Computed values

beta-MnO2 (P4_2/mnm)
functional: HSE06 hybrid DFT
calculated band gap: 2.1 eV
expt.: band gap 0.26 eV (β)